{"compound": "B5O3N3", "space_group": "Cc", "method": "r2SCAN meta-GGA", "magnetic moment per atom [μB per atom]": 0.00}
{"compound": "tetragonal ScV₄Pt₅", "space_group": "P4/m", "method": "GGA-PBEsol", "magnetic moment per atom [μB per atom]": 0.00}
{"compound": "hcp FeH", "space_group": "P63/mmc", "method": "r2SCAN meta-GGA", "magnetic moment per atom [μB per atom]": 1.28, "expt.": "FeH (ε' (double hcp), P63/mmc): saturation moment per atom = 1.1 μB (0 K, approximate, x about 1)"}
{"compound": "BaWF8", "space_group": "Pmma", "method": "r2SCAN meta-GGA", "magnetic moment per atom [μB per atom]": 0.00}